Simulation summary

Mg6Ir5Zn (Cmmm); DFT-r2SCAN; interband ε2 (0.5 eV): 76; interband ε2 (0.75 eV): 56; interband ε2 (1 eV): 38; interband ε2 (1.25 eV): 30; interband ε2 (1.5 eV): 23; interband ε2 (2 eV): 17
ZnZr2B2 (Cmmm); DFT-r2SCAN; interband ε2 (0.5 eV): 22; interband ε2 (0.75 eV): 20; interband ε2 (1 eV): 20; interband ε2 (1.25 eV): 21; interband ε2 (1.5 eV): 19; interband ε2 (2 eV): 18
ordered IrIn<sub>0.5</sub>Al<sub>0.5</sub> (P4/mmm); DFT-r2SCAN; interband ε2 (0.5 eV): 38; interband ε2 (0.75 eV): 22; interband ε2 (1 eV): 15; interband ε2 (1.25 eV): 12; interband ε2 (1.5 eV): 9.9; interband ε2 (2 eV): 11
Y<sub>4</sub>Pt<sub>3</sub>Zn (Pmm2); DFT-r2SCAN; interband ε2 (3 eV): 11; interband ε2 (5 eV): 7.2
Sr3Pd2P4 (C2/m); DFT-r2SCAN; interband ε2 (0.5 eV): 9.4; interband ε2 (0.75 eV): 11; interband ε2 (1 eV): 10; interband ε2 (1.25 eV): 8.0; interband ε2 (1.5 eV): 7.2; interband ε2 (2 eV): 8.2
Ni<sub>3</sub>Pt<sub>4</sub>B<sub>2</sub> (C2/m); DFT-r2SCAN; interband ε2 (3 eV): 11; interband ε2 (5 eV): 7.3
InSn (Cmmm); DFT-r2SCAN; interband ε2 (3 eV): 7.2; interband ε2 (5 eV): 1.3
ScNiRuSn (F-43m); DFT-r2SCAN; interband ε2 (3 eV): 9.8; interband ε2 (5 eV): 9.9
Sc<sub>6</sub>CO<sub>2</sub>N<sub>3</sub> (C2/m); DFT-r2SCAN; interband ε2 (0.5 eV): 5.3; interband ε2 (0.75 eV): 1.4; interband ε2 (1 eV): 0.61; interband ε2 (1.25 eV): 0.33; interband ε2 (1.5 eV): 0.20; interband ε2 (2 eV): 1.6
NaHg<sub>6</sub>F<sub>12</sub> (R-3); DFT-r2SCAN; interband ε2 (3 eV): 0.05; interband ε2 (5 eV): 1.4
HfAgAu<sub>2</sub> (Pmmn); DFT-r2SCAN; interband ε2 (3 eV): 8.9; interband ε2 (5 eV): 11
Zr<sub>2</sub>Ni<sub>2</sub>Cu<sub>2</sub>InAl (P-4m2); DFT-r2SCAN; interband ε2 (0.5 eV): 12; interband ε2 (0.75 eV): 46; interband ε2 (1 eV): 39; interband ε2 (1.25 eV): 29; interband ε2 (1.5 eV): 21; interband ε2 (2 eV): 14
NiGa<sub>4</sub> (Im-3m); DFT-r2SCAN; interband ε2 (0.5 eV): 53; interband ε2 (0.75 eV): 41; interband ε2 (1 eV): 22; interband ε2 (1.25 eV): 17; interband ε2 (1.5 eV): 14; interband ε2 (2 eV): 20
NbNi<sub>2</sub>Pd<sub>3</sub> (Cmmm); DFT-r2SCAN; interband ε2 (3 eV): 20; interband ε2 (5 eV): 7.8
NbRhIn (P6<sub>3</sub>/mmc); DFT-r2SCAN; interband ε2 (3 eV): 15; interband ε2 (5 eV): 9.6
La<sub>2</sub>Ni<sub>4</sub>BiAs<sub>3</sub> (P-4m2); DFT-r2SCAN; interband ε2 (3 eV): 11; interband ε2 (5 eV): 7.6
Cu<sub>5</sub>Te<sub>2</sub>Se<sub>2</sub> (C2/m); DFT-r2SCAN; interband ε2 (3 eV): 6.1; interband ε2 (5 eV): 6.6
sodium thallide (P6<sub>3</sub>/mmc); DFT-r2SCAN; interband ε2 (0.5 eV): 22; interband ε2 (0.75 eV): 28; interband ε2 (1 eV): 42; interband ε2 (1.25 eV): 62; interband ε2 (1.5 eV): 46; interband ε2 (2 eV): 16
CaPtIn (P-62m); DFT-r2SCAN; interband ε2 (3 eV): 11; interband ε2 (5 eV): 5.0
Hf<sub>4</sub>ZnC<sub>2</sub>Bi (P-6m2); DFT-r2SCAN; interband ε2 (3 eV): 9.5; interband ε2 (5 eV): 11
Mn<sub>2</sub>Rh<sub>6</sub>B (Fm-3m); DFT-r2SCAN; interband ε2 (3 eV): 17; interband ε2 (5 eV): 5.4
α-Cr<sub>5</sub>Al<sub>8</sub>; DFT-r2SCAN; interband ε2 (3 eV): 19; interband ε2 (5 eV): 11
HfNbAs<sub>2</sub>Te<sub>2</sub> (Imm2); DFT-r2SCAN; interband ε2 (0.5 eV): 8.1; interband ε2 (0.75 eV): 8.2; interband ε2 (1 eV): 10; interband ε2 (1.25 eV): 11; interband ε2 (1.5 eV): 12; interband ε2 (2 eV): 14
HfNb2AlC2 (P63/mmc); DFT-r2SCAN; interband ε2 (0.5 eV): 22; interband ε2 (0.75 eV): 22; interband ε2 (1 eV): 21; interband ε2 (1.25 eV): 21; interband ε2 (1.5 eV): 22; interband ε2 (2 eV): 19